| Formula | System | Functional | Mean molybdenum-sulfur bond length to the surface before the kick [Å] | Mean molybdenum-chlorine bond length to the surface before the kick [Å] | QTAIM charge of the kicked Mo atom prior to the kick [e] | pre-recoil average Bader net charge of the chlorine atoms bonded to it [e] | pre-recoil average Bader net charge of the sulfur atoms bonded to it [e] |
|---|---|---|---|---|---|---|---|
| monolayer of MoS2 with S replaced by Cl at 2.9 per nm² | recoil ejection of Mo from the surface, kick along the outward normal to the Mo atom, which has 4 Mo-S and 2 Mo-Cl bonds to the surface and lies 1.90 Å below the highest atom, 1.40 nm² cell at 0 K | DFT-r2SCAN | 2.38 | 2.62 | 1.08 | -0.52 | -0.57 |